Calculated properties

According to r2SCAN+rVV10, the coincidence interface of Rh(111) with Si-terminated 3C-SiC(111) (matched at 4:3 surface cells, rotated by 30°, SiC strained by 0.7% and 0.7%) (remark: not checked against measurements; an idealized interface) has a work of cleavage in Rh, interfacial layer retained at the interface of 4.53 J/m^2.